Calculated properties

## InAl4P4As in R3m, +2% uniaxial strain along [1-100]
DD-RSH-CAM+SOC results
calculated smallest direct gap: 2.681 eV

## Cd₃MgTe₄ in P3m1
TM results
energy of formation: -0.46 eV per atom

## In₂Al₂P₃Sb in Pmm2
PBEsol results
volume: 24.7 Å³ per atom

## Ta₂NbZrGe₂ in P4mm
r2SCAN results
energy of formation: -0.53 eV per atom

## Zn₂BePbS₄ in P3m1
r2SCAN+D3(BJ) results
energy of formation: -0.86 eV per atom

## Be4IrGa in F-43m
MS2 results
volume: 9.6 Å³ per atom

## CaYNO in P4/mmm
MACE-MPA-0 (machine-learned potential) results
energy of formation: -2.35 eV per atom

## Sr2AgAuO4 in C2/m
PBEsol results
mean electron mass: 0.31 electron masses

## ScBiO3 in Cc, +3% biaxial strain in the (100) plane
HSE06 results
calculated smallest direct gap: 4.110 eV

## Ca₄N₂ClI in R3̄m, -2.4% equibiaxial strain in (112̄0)
PBEsol results
energy relative to the unstrained cell: 9.740 meV/atom
mean in-plane stress, positive in tension: -3.337 GPa

## Mg₂SrBa in P4/mmm
HSE06 results
bulk modulus: 18 GPa

## PbCdCu₂O₂Te₂ in Fmm2, external pressure of 2 GPa
r2SCAN results
density of states within about 0.2 eV of the Fermi level: 0.317 states/eV per atom